{"formula": "polar o-ZrO₂ co-doped with cation-site Al (6.25%) and anion-site Cl (3.12%)", "case": "stress-free, one Zr₃₀Al₂O₆₂Cl₂ SQS, monodomain, 1 = long axis, 3 = polarization direction with fluorite as the nonpolar reference", "xc": "PBEsol", "remark": "not checked against measurements; uncertain, as one strain is very soft", "piezoelectric constant d33 [pm/V]": -2.9, "piezoelectric constant d31 [pm/V]": -6.7, "piezoelectric constant d32 [pm/V]": -3.6, "piezoelectric constant d15 [pm/V]": -7.4, "piezoelectric constant d24 [pm/V]": 7.9}